Computed values

RuAsSb in Pmn21 by r2SCAN meta-GGA (remark: without LO-TO splitting) -> top optical phonon 280 cm-1
B2 cobalt aluminide by PET-OMat-S (machine-learned potential) (remark: without LO-TO splitting) -> top optical phonon 326 cm-1